{"formula": "PtIrW₂", "sg": "No. 25", "case": "-1.5% biaxial strain in the (100) plane", "xc": "r2SCAN", "longest distance from Pt to its first shell of neighbours [Å]": 2.795, "strain normal to the (100) plane [%]": 1.086}